First-principles data

| Compound | Space group | Case | Theory | Result |
|---|---|---|---|---|
| orthorhombic CsGaH2 | #62 | - | r2SCAN shifted to the HSE06 gap | refractive index at 589 nm (along a) 2.08; refractive index at 589 nm (along b) 4.52; refractive index at 589 nm (along c) 2.06 |
| tetragonal Fe4Pt5Au | #123 | - | r2SCAN meta-GGA | electrons per atom (filled shells, Fe 3d) 6.5; band centre from the Fermi level (filled shells, Fe 3d) -3.38 eV; electrons per atom (filled shells, Pt 5d) 9.1; band centre from the Fermi level (filled shells, Pt 5d) -3.59 eV; electrons per atom (filled shells, Au 5d) 9.7; band centre from the Fermi level (filled shells, Au 5d) -4.43 eV |
| orthorhombic BaGdAuSe3 | #63 | 155Gd Mössbauer spectrum | r2SCAN+rVV10 | isomer shift against a source in SmPd3 (Gd) 0.59 mm/s; quadrupole coupling (Gd) 2.32 mm/s; field gradient Vzz (Gd) 5.27 ×10²¹ V/m²; field gradient's asymmetry (Gd) 0.49 |
| Mg3Pd2Al7 | R-3m | - | r2SCAN meta-GGA | nearest neighbours (Pd–Al) 2.57 Å; nearest neighbours (Al–Al) 2.65 Å; nearest neighbours (Mg–Pd) 3.09 Å; nearest neighbours (Mg–Al) 3.12 Å |